Computed values

As2Sb2Sc5 (Cmce) by DFT (r2SCAN) => mean net atomic charge of Sc from Bader analysis 1.49 e, mean net atomic charge of Sb from Bader analysis -1.81 e, mean net atomic charge of As from Bader analysis -1.91 e
Mn3Nb4Ru (Pmmm) by DFT (r2SCAN) => mean net atomic charge of Nb from Bader analysis 0.85 e, mean net atomic charge of Mn from Bader analysis -0.67 e, mean net atomic charge of Ru from Bader analysis -1.37 e
Ca7GaIn2 (C2/c) by DFT (r2SCAN) => mean net atomic charge of Ca from Bader analysis 1.23 e, mean net atomic charge of In from Bader analysis -2.85 e, mean net atomic charge of Ga from Bader analysis -2.91 e
I6SbSrTl (P312) by r2SCAN+rVV10 => mean net atomic charge of Tl from Bader analysis 0.63 e, mean net atomic charge of Sr from Bader analysis 1.54 e, mean net atomic charge of Sb from Bader analysis 1.08 e, mean net atomic charge of I from Bader analysis -0.54 e
La2Al3Si2 (C2/m) by DFT (r2SCAN) => mean net atomic charge of La from Bader analysis 1.22 e, mean net atomic charge of Al from Bader analysis 0.20 e, mean net atomic charge of Si from Bader analysis -1.52 e
CaCoIn5 (P4/mmm) by DFT (r2SCAN) => mean net atomic charge of Ca from Bader analysis 1.27 e, mean net atomic charge of Co from Bader analysis -0.44 e, mean net atomic charge of In from Bader analysis -0.17 e
AgMnOTe (P4/nmm) by DFT (r2SCAN) => mean net atomic charge of Ag from Bader analysis 0.21 e, mean net atomic charge of Mn from Bader analysis 1.51 e, mean net atomic charge of O from Bader analysis -1.31 e, mean net atomic charge of Te from Bader analysis -0.41 e
RbTl2PaTe4 (P2/m) by r2SCAN+rVV10 => mean net atomic charge of Rb from Bader analysis 0.75 e, mean net atomic charge of Tl from Bader analysis 0.49 e, mean net atomic charge of Pa from Bader analysis 1.88 e, mean net atomic charge of Te from Bader analysis -0.90 e
Zr3NbCu2 (P4/mmm) by DFT (r2SCAN) => mean net atomic charge of Zr from Bader analysis 1.06 e, mean net atomic charge of Nb from Bader analysis -0.73 e, mean net atomic charge of Cu from Bader analysis -1.23 e
MgNa2Se6Zr2 (C2/m) by r2SCAN+rVV10 => mean net atomic charge of Na from Bader analysis 0.86 e, mean net atomic charge of Mg from Bader analysis 1.69 e, mean net atomic charge of Zr from Bader analysis 2.09 e, mean net atomic charge of Se from Bader analysis -1.26 e
O3VY (P63cm) by r2SCAN+U => mean net atomic charge of Y from Bader analysis 2.23 e, mean net atomic charge of V from Bader analysis 1.92 e, mean net atomic charge of O from Bader analysis -1.38 e
KNaNb2O6 (Pm) by DFT (r2SCAN) => mean net atomic charge of K from Bader analysis 0.84 e, mean net atomic charge of Na from Bader analysis 0.91 e, mean net atomic charge of Nb from Bader analysis 2.86 e, mean net atomic charge of O from Bader analysis -1.25 e